DFT results

DFT-r2SCAN run on a-In-Ga-O (cation ratio In:Ga = 1:5), O atom (bonded to 1 In and 2 Ga at 1.81 to 2.20 Å), undefected host, quenched structure no. 8 (remark: such values missed their lab check; a learned potential made the glass) finished: quadrupole coupling C_Q of ¹⁷O = 5.00 MHz, field-gradient asymmetry η = 0.72
DFT-r2SCAN run on amorphous In-Zn oxide (In:Zn = 2:1), O atom (bonded to 2 In and 2 Zn at 2.02 to 2.20 Å), defect-free, quenched sample 3 (remark: such values missed their lab check; a learned potential made the glass) finished: quadrupole coupling C_Q of ¹⁷O = -3.01 MHz, field-gradient asymmetry η = 0.13
LAK on r²SCAN geometries run on a-In-Zn-O (cation ratio In:Zn = 1:3), O atom (bonded to 1 In and 3 Zn; 3.15 Å from the defect) at interstitial H (charge +1; as a hydroxyl; nearest metals Zn at 2.3 Å, Zn at 2.4 Å, In at 2.7 Å, Zn at 2.9 Å and Zn at 3.2 Å) (remark: such values missed their lab check; a learned potential made the glass; includes a lasting rearrangement of the glass) finished: quadrupole coupling C_Q of ¹⁷O = 1.98 MHz
HSE06 on r²SCAN geometries run on amorphous oxide with a metal composition of In:Ga:Zn = 2:1:3, O atom (neighbours Ga at 1.84 Å (which has 4 O), Zn at 1.87 Å (4 O), In at 2.19 Å (6 O); 2.65 Å from the defect) at an O vacancy (charge +2; the missing O was bonded to 2 In and 1 Zn; nearest metals In at 2.3 Å, In at 2.5 Å, Zn at 2.8 Å, Ga at 2.9 Å and Ga at 3.0 Å) (remark: such values missed their lab check; a learned potential made the glass) finished: quadrupole coupling C_Q of ¹⁷O = 5.35 MHz, field-gradient asymmetry η = 0.59
HSE06 on r²SCAN geometries run on a-In-Zn-O (cation ratio In:Zn = 1:2), O atom (bonded to 4 Zn; 3.91 Å from the defect) at an O vacancy with one H 3.9 Å away (charge -1; as H on metal; the missing O was bonded to 1 In and 3 Zn; the metals nearest to the vacant site are In at 1.7 Å, Zn at 1.8 Å, In at 2.4 Å, In at 2.5 Å and Zn at 3.2 Å) (remark: such values missed their lab check; a learned potential made the glass; it may ionize in a larger cell; metals trap two of the electrons, and in HSE06 such forms are almost never as stable as charge +1; includes a lasting rearrangement of the glass) finished: quadrupole coupling C_Q of ¹⁷O = -3.19 MHz
LAK on r²SCAN geometries run on amorphous InGaZnO4 (cooled at 3 K/ps), O atom (bonded to 2 In and 1 Zn; 3.84 Å from the defect) at an O vacancy holding one H (charge -1; as H on metal; the missing O was bonded to 3 Ga; nearest metals Ga at 1.7 Å, Ga at 2.0 Å, Ga at 2.2 Å, Ga at 3.0 Å and Zn at 3.3 Å) (remark: such values missed their lab check; a learned potential made the glass; metals trap two of the electrons, and in HSE06 such forms are almost never as stable as charge +1) finished: quadrupole coupling C_Q of ¹⁷O = 5.58 MHz
DFT-r2SCAN run on amorphous oxide with a metal composition of In:Ga:Zn = 2:1:2, O atom (bonded to 2 In and 2 Zn at 1.91 to 2.20 Å), undefected host, quenched structure no. 7 (remark: such values missed their lab check; a learned potential made the glass) finished: quadrupole coupling C_Q of ¹⁷O = -2.19 MHz, field-gradient asymmetry η = 0.34
LAK on r²SCAN geometries run on a-In-Zn-O (cation ratio In:Zn = 1:5), O atom (bonded to 1 In and 3 Zn; 3.15 Å from the defect) at an O vacancy holding one H (charge +1; as H on metal; the missing O was bonded to 4 Zn; nearest metals Zn at 1.9 Å, Zn at 2.0 Å, Zn at 2.0 Å, Zn at 2.6 Å and In at 3.0 Å) (remark: such values missed their lab check; a learned potential made the glass) finished: quadrupole coupling C_Q of ¹⁷O = 2.17 MHz
LAK on r²SCAN geometries run on amorphous oxide with a metal composition of In:Ga:Zn = 1:3:6, O atom (bonded to 1 Ga and 2 Zn; 3.80 Å from the defect) at interstitial H (charge -1; as a hydroxyl; nearest metals Zn at 2.5 Å, Zn at 2.6 Å, In at 2.7 Å, In at 2.8 Å and In at 3.1 Å) (remark: such values missed their lab check; a learned potential made the glass; metals trap two of the electrons, and in HSE06 such forms are almost never as stable as charge +1) finished: quadrupole coupling C_Q of ¹⁷O = 4.46 MHz
DFT-r2SCAN run on a-In-Ga-O (cation ratio In:Ga = 1:2), O atom (bonded to 2 In and 2 Ga; 3.52 Å from the defect) at an O vacancy holding two H (charge +2; as one H on metal and a hydroxyl; the missing O was bonded to 1 In and 2 Ga; nearest metals Ga at 1.9 Å, In at 2.2 Å, Ga at 2.5 Å, Ga at 2.8 Å and Ga at 3.6 Å) (remark: such values missed their lab check; a learned potential made the glass) finished: quadrupole coupling C_Q of ¹⁷O = 1.59 MHz, field-gradient asymmetry η = 0.69
LAK on r²SCAN geometries run on amorphous Ga-Zn oxide (Ga:Zn = 1:1), O atom (bonded to 2 Ga and 1 Zn; 2.57 Å from the defect) at an O vacancy with one H 2.2 Å away (charge -1; as H on metal; the missing O was bonded to 2 Ga and 2 Zn; the metals nearest to the vacant site are Ga at 1.4 Å, Ga at 1.6 Å, Zn at 2.1 Å, Zn at 2.6 Å and Zn at 2.7 Å) (remark: such values missed their lab check; a learned potential made the glass; metals trap two of the electrons) finished: quadrupole coupling C_Q of ¹⁷O = 4.46 MHz
DFT-r2SCAN run on a-In-Ga-O (cation ratio In:Ga = 2:1), O atom (bonded to 2 In and 1 Ga; 3.02 Å from the defect) at an O vacancy (charge 0; the missing O was bonded to 2 In and 1 Ga; nearest metals In at 1.7 Å, Ga at 1.9 Å, In at 2.4 Å, In at 3.4 Å and In at 3.4 Å) (remark: such values missed their lab check; a learned potential made the glass; it may ionize in a larger cell) finished: quadrupole coupling C_Q of ¹⁷O = 4.43 MHz, field-gradient asymmetry η = 0.31